Task: estimate the r2SCAN+rVV10 result for Ta(110) slab, initially bare, with Cl surface coverage of 9.8 atoms per square nanometre (surface unit cell of 0.92 nm²).
Answer: Q_Bader (mean, before modification) of surface Ta that ends up bonded to 2 added Cl -0.12 e, Q_Bader (mean, after modification) of surface Ta bonded to 2 added Cl 0.34 e, pre-modification average Ta–Ta back-bond distance (bonds that remain unbroken) at surface Ta sites that bind 2 added Cl 2.825 Å and ⟨d(Ta–Ta)⟩ of the intact back bonds after modification for surface Ta bonded to 2 of the added Cl atoms 2.839 Å

Task: estimate the r2SCAN+rVV10 result for diamond(100)-(2×1) with one H per dimer atom, HF coverage 1.0 nm⁻² (surface unit cell of 1.01 nm²) (remark: a rebuilt layer, which a real surface needn't reach).
Answer: Q_Bader (mean, before modification) of surface C that ends up bonded to 1 added F 0.01 e, Q_Bader (mean, after modification) of surface C bonded to 1 added F 0.52 e, pre-modification average C–C back-bond distance (bonds that remain unbroken) at surface C sites that bind 1 added F 1.566 Å and ⟨d(C–C)⟩ of the intact back bonds after modification for surface C bonded to 1 of the added F atoms 1.566 Å

Task: estimate the r2SCAN+rVV10 result for Mo(100) slab, initially bare, with Br surface coverage of 10.1 atoms per square nanometre (surface unit cell of 0.79 nm²) (remark: r2SCAN+rVV10's magnetism here may be an artefact).
Answer: Q_Bader (mean, before modification) of surface Mo that ends up bonded to 3 added Br -0.10 e, Q_Bader (mean, after modification) of surface Mo bonded to 3 added Br 0.42 e, pre-modification average Mo–Mo back-bond distance (bonds that remain unbroken) at surface Mo sites that bind 3 added Br 2.713 Å and ⟨d(Mo–Mo)⟩ of the intact back bonds after modification for surface Mo bonded to 3 of the added Br atoms 2.919 Å

Task: estimate the r2SCAN+rVV10 result for Ir(100) slab, initially bare, with I surface coverage of 13.6 atoms per square nanometre (surface unit cell of 1.18 nm²) (remark: a rebuilt layer, which a real surface needn't reach).
Answer: Q_Bader (mean, before modification) of surface Ir that ends up bonded to 2 added I -0.06 e, Q_Bader (mean, after modification) of surface Ir bonded to 2 added I -0.04 e, pre-modification average Ir–Ir back-bond distance (bonds that remain unbroken) at surface Ir sites that bind 2 added I 2.670 Å and ⟨d(Ir–Ir)⟩ of the intact back bonds after modification for surface Ir bonded to 2 of the added I atoms 2.686 Å

Task: estimate the r2SCAN+rVV10 result for initially bare α-Al2O3(0001), after replacing 10.2 O per nm² by S (surface unit cell of 1.37 nm²) (remark: a rebuilt layer, which a real surface needn't reach).
Answer: Q_Bader (mean, before modification) of surface Al that ends up bonded to 1 added S 2.60 e, Q_Bader (mean, after modification) of surface Al bonded to 1 added S 2.56 e, average initial length of the Al–O back bonds left unbroken by the modification, for surface Al atoms that bond to 1 added S 1.908 Å and mean Al–O back-bond length after modification, intact back bonds of surface Al bonded to 1 added S 1.867 Å

Task: estimate the r2SCAN+rVV10 result for originally adsorbate-free bixbyite Y₂O₃(111) following oxygen-to-bromine exchange (1.5 O removed per nm², 2 Br added per O removed) (surface unit cell of 1.94 nm²).
Answer: Q_Bader (mean, before modification) of surface Y that ends up bonded to 1 added Br 2.19 e, Q_Bader (mean, after modification) of surface Y bonded to 1 added Br 2.20 e, average initial length of the Y–O back bonds left unbroken by the modification, for surface Y atoms that bond to 1 added Br 2.263 Å and mean Y–O back-bond length after modification, intact back bonds of surface Y bonded to 1 added Br 2.266 Å

Q: What does r2SCAN+rVV10 give for a hydroxylated tetragonal SrTiO₃(001) surface with SrO termination in reconstructed form, carrying OH that bridge two Sr and lattice OH, after 5.0 HF per nm² have adsorbed (surface unit cell of 1.21 nm²) (remark: a rebuilt layer, which a real surface needn't reach)?
A: The Q_Bader (mean, before modification) of surface O that ends up bonded to 1 added H is -1.32 e, the Q_Bader (mean, after modification) of surface O bonded to 1 added H is -1.30 e, the mean length of the intact back bonds to Sr, Ti before the modification (surface O bonded to 1 H of the added atoms) is 2.463 Å and the mean length of the intact back bonds to Sr, Ti after the modification (surface O bonded to 1 H of the added atoms) is 2.603 Å.

Q: What does r2SCAN+rVV10 give for non-crystalline Si₂N₂O with surface densities of 1.7 NH₂, 3.4 OH and 3.4 NH per nm², after adsorbing 5.1 HCl per nm² (surface unit cell of 1.18 nm²) (remark: a rebuilt layer, which a real surface needn't reach; one patch of a glass that a learned potential made; the starting surface has a lower form)?
A: The Q_Bader (mean, before modification) of surface Si that ends up bonded to 1 added Cl is 3.29 e, the Q_Bader (mean, after modification) of surface Si bonded to 1 added Cl is 3.25 e, the mean length of the intact back bonds to N, O before the modification (surface Si bonded to 1 Cl of the added atoms) is 1.663 Å and the mean length of the intact back bonds to N, O after the modification (surface Si bonded to 1 Cl of the added atoms) is 1.657 Å.

Q: What does r2SCAN+rVV10 give for HBr-dosed m-WO₃(001), initially clean, at an uptake of 5.5 HBr nm⁻² (surface unit cell of 1.08 nm²)?
A: The Q_Bader (mean, before modification) of surface W that ends up bonded to 1 added Br is 3.12 e, the Q_Bader (mean, after modification) of surface W bonded to 1 added Br is 3.06 e, the average initial length of the W–O back bonds left unbroken by the modification, for surface W atoms that bond to 1 added Br is 1.903 Å and the mean W–O back-bond length after modification, intact back bonds of surface W bonded to 1 added Br is 1.891 Å.

Task: estimate the r2SCAN+rVV10 result for a rearranged form of amorphous Si₃N₄ with F and NH, after adsorbing 5.2 HF per nm² (surface unit cell of 1.16 nm²) (remark: a rebuilt layer, which a real surface needn't reach; one patch of a glass that a learned potential made).
Answer: mean Bader charge before the modification, lifted surface Si bonded to 2 F of the added atoms 3.24 e, mean Bader charge of lifted surface Si bonded to 2 F from the added atoms, after modification 3.35 e, mean d(Si–N) of intact back bonds before modification (lifted surface Si bearing 2 added F) 1.744 Å and average post-modification Si–N bond distance over the unbroken backbonds of lifted surface Si coordinated to 2 added F 1.674 Å

Task: estimate the r2SCAN+rVV10 result for initially bare NiSi(010), in the setting Pnma, whose b is the shortest axis, after adsorbing 3.5 S per nm² (1.13 nm² cell) (remark: a rebuilt layer, which a real surface needn't reach; the starting surface has a lower form).
Answer: Q_Bader (mean, before modification) of surface Si that ends up bonded to 1 added S 0.29 e, Q_Bader (mean, after modification) of surface Si bonded to 1 added S 0.88 e, mean bond length before surface modification of the Si–Ni and Si–Si backbonds that stay unbroken (surface Si that binds 1 of the added S atoms) 2.365 Å and bond distance averaged over the intact back bonds from surface Si carrying 1 added S to its Ni and Si neighbors, after modification 2.343 Å

Q: What does r2SCAN+rVV10 give for GaN(101̄0) (one OH per top Ga, one H per top N) after HCl adsorption of 4.1 nm⁻² (surface unit cell of 0.99 nm²) (remark: a rebuilt layer, which a real surface needn't reach)?
A: The Q_Bader (mean, before modification) of surface N that ends up bonded to 1 added H is -1.62 e, the Q_Bader (mean, after modification) of surface N bonded to 1 added H is -1.49 e, the average initial length of the N–Ga back bonds left unbroken by the modification, for surface N atoms that bond to 1 added H is 1.938 Å and the mean N–Ga back-bond length after modification, intact back bonds of surface N bonded to 1 added H is 1.938 Å.

Task: estimate the r2SCAN+rVV10 result for Br adsorbed on clean ZrN(100), coverage 4.8 nm⁻² (surface unit cell of 0.84 nm²).
Answer: Q_Bader (mean, before modification) of surface Zr that ends up bonded to 1 added Br 1.99 e, Q_Bader (mean, after modification) of surface Zr bonded to 1 added Br 2.21 e, average initial length of the Zr–N back bonds left unbroken by the modification, for surface Zr atoms that bond to 1 added Br 2.268 Å and mean Zr–N back-bond length after modification, intact back bonds of surface Zr bonded to 1 added Br 2.310 Å

Task: estimate the r2SCAN+rVV10 result for initially bare Si-Co-Si-trilayer-terminated CoSi₂(111) after adsorption of 0.9 O per nm² (surface unit cell of 1.10 nm²).
Answer: Q_Bader (mean, before modification) of surface Co that ends up bonded to 1 added O -1.02 e, Q_Bader (mean, after modification) of surface Co bonded to 1 added O -0.45 e, average initial length of the Co–Si back bonds left unbroken by the modification, for surface Co atoms that bond to 1 added O 2.287 Å and mean Co–Si back-bond length after modification, intact back bonds of surface Co bonded to 1 added O 2.358 Å

Q: What does r2SCAN+rVV10 give for originally bare cubic-phase TaN(100) in which 1.3 N per nm² were replaced by 2 O apiece (surface unit cell of 0.77 nm²) (remark: a rebuilt layer, which a real surface needn't reach; r2SCAN+rVV10's magnetism here may be an artefact; the starting surface has a lower form)?
A: The Q_Bader (mean, before modification) of surface Ta that ends up bonded to 1 added O is 1.90 e, the Q_Bader (mean, after modification) of surface Ta bonded to 1 added O is 2.53 e, the average initial length of the Ta–N back bonds left unbroken by the modification, for surface Ta atoms that bond to 1 added O is 2.203 Å and the mean Ta–N back-bond length after modification, intact back bonds of surface Ta bonded to 1 added O is 1.943 Å.

Task: estimate the r2SCAN+rVV10 result for initially bare Ge(100), with buckled dimers (p(2×2)), after adsorbing 6.3 N per nm² (1.28 nm² cell) (remark: a rebuilt layer, which a real surface needn't reach).
Answer: mean Bader charge before the modification, lifted surface Ge bonded to 3 N of the added atoms 0.03 e and mean Bader charge of lifted surface Ge bonded to 3 N from the added atoms, after modification 1.08 e

Q: What does r2SCAN+rVV10 give for hydroxylated (001)-oriented monoclinic ZrO₂ with 7.5 bridging OH nm⁻², plus 5.6 adsorbed HCl nm⁻² (surface unit cell of 1.07 nm²) (remark: a rebuilt layer, which a real surface needn't reach)?
A: The Q_Bader (mean, before modification) of surface O that ends up bonded to 1 added H is -1.27 e, the Q_Bader (mean, after modification) of surface O bonded to 1 added H is -1.28 e, the average initial length of the O–Zr back bonds left unbroken by the modification, for surface O atoms that bond to 1 added H is 2.090 Å and the mean O–Zr back-bond length after modification, intact back bonds of surface O bonded to 1 added H is 2.241 Å.

Task: estimate the r2SCAN+rVV10 result for a restructured, hydroxylated h-La₂O₃(0001) surface bearing OH, after uptake of 3.3 HCl molecules per nm² (surface unit cell of 1.20 nm²) (remark: a rebuilt layer, which a real surface needn't reach).
Answer: mean Bader charge before the modification, lifted surface La bonded to 2 Cl of the added atoms 2.10 e, mean Bader charge of lifted surface La bonded to 2 Cl from the added atoms, after modification 2.17 e, mean d(La–O) of intact back bonds before modification (lifted surface La bearing 2 added Cl) 2.463 Å and average post-modification La–O bond distance over the unbroken backbonds of lifted surface La coordinated to 2 added Cl 2.487 Å

Task: estimate the r2SCAN+rVV10 result for Pd(111) slab, initially bare, with F surface coverage of 7.6 atoms per square nanometre (surface unit cell of 0.79 nm²) (remark: a rebuilt layer, which a real surface needn't reach; its electronic state is in doubt; r2SCAN+rVV10's magnetism here may be an artefact).
Answer: mean Bader charge before the modification, lifted surface Pd bonded to 4 F of the added atoms -0.04 e, mean Bader charge of lifted surface Pd bonded to 4 F from the added atoms, after modification 1.14 e, bond length d_avg before modification (unbroken backbonds to Pd neighbors, lifted surface Pd coordinated to 4 added F) 2.751 Å and mean Pd–Pd back-bond length after modification (intact bonds, lifted surface Pd bound to 4 added F) 3.160 Å

Task: estimate the r2SCAN+rVV10 result for Si(100) 2×1 with both atoms of every dimer bearing one Br, and F in place of 3.4 Br per nm² (surface unit cell of 1.18 nm²).
Answer: Q_Bader (mean, before modification) of surface Si that ends up bonded to 1 added F 0.64 e, Q_Bader (mean, after modification) of surface Si bonded to 1 added F 0.91 e, pre-modification average Si–Si back-bond distance (bonds that remain unbroken) at surface Si sites that bind 1 added F 2.374 Å and ⟨d(Si–Si)⟩ of the intact back bonds after modification for surface Si bonded to 1 of the added F atoms 2.379 Å

Q: What does r2SCAN+rVV10 give for 4H-polytype SiC(0001̄) with a single H on each top C atom, after it has adsorbed 6.1 O per nm² (surface unit cell of 0.98 nm²) (remark: a rebuilt layer, which a real surface needn't reach; on the hexagonally stacked one of this polytype's two terraces; this coverage is unstable against its neighbours, or a lower structure was missed)?
A: The mean Bader charge before the modification, lifted surface Si bonded to 3 O of the added atoms is 2.91 e, the mean Bader charge of lifted surface Si bonded to 3 O from the added atoms, after modification is 3.17 e, the mean d(Si–C) of intact back bonds before modification (lifted surface Si bearing 3 added O) is 1.873 Å and the average post-modification Si–C bond distance over the unbroken backbonds of lifted surface Si coordinated to 3 added O is 1.850 Å.

Task: estimate the r2SCAN+rVV10 result for W(100) slab, initially bare, with F surface coverage of 5.0 atoms per square nanometre (surface unit cell of 0.80 nm²) (remark: r2SCAN+rVV10's magnetism here may be an artefact).
Answer: Q_Bader (mean, before modification) of surface W that ends up bonded to 1 added F -0.11 e, Q_Bader (mean, after modification) of surface W bonded to 1 added F 0.56 e, pre-modification average W–W back-bond distance (bonds that remain unbroken) at surface W sites that bind 1 added F 2.730 Å and ⟨d(W–W)⟩ of the intact back bonds after modification for surface W bonded to 1 of the added F atoms 2.970 Å

Task: estimate the r2SCAN+rVV10 result for the otherwise clean (101̄0) surface of wurtzite ZnO at an adsorbed hydrogen coverage of 11.9 atoms nm⁻² (surface unit cell of 1.34 nm²) (remark: a rebuilt layer, which a real surface needn't reach).
Answer: mean Bader charge before the modification, lifted surface Zn bonded to 2 H of the added atoms 1.24 e, mean Bader charge of lifted surface Zn bonded to 2 H from the added atoms, after modification 1.10 e, mean d(Zn–O) of intact back bonds before modification (lifted surface Zn bearing 2 added H) 1.888 Å and average post-modification Zn–O bond distance over the unbroken backbonds of lifted surface Zn coordinated to 2 added H 1.961 Å

Q: What does r2SCAN+rVV10 give for F adsorbed on clean InP(110), coverage 20.4 nm⁻² (surface unit cell of 1.47 nm²) (remark: a rebuilt layer, which a real surface needn't reach)?
A: The Q_Bader (mean, before modification) of surface P that ends up bonded to 6 added F is -0.82 e and the Q_Bader (mean, after modification) of surface P bonded to 6 added F is 4.02 e.